Computed values

Calculations on thermal ALD of Ru on Ru(0001) from Ru(Me-amd)2(CO)2, then O2, then CH3OH (doses: 10 Pa for 2 s then 100 Pa for 10 s then 100 Pa for 10 s, with 5 s purges, Me-amd: N,N'-dimethylacetamidinate) with a mean-field microkinetic model on r2SCAN+rVV10//rev-vdW-DF2 (worse than guessing on published processes) (remark: this model missed its lab check; the model has no sink for the precursor's carbon, so any that stays limits growth; no growth of Ru, with solid RuO2 favoured; that may be false, as this functional puts deposition too far uphill) yield a net Ru growth per cycle at 100 °C of 0.00 atoms/nm².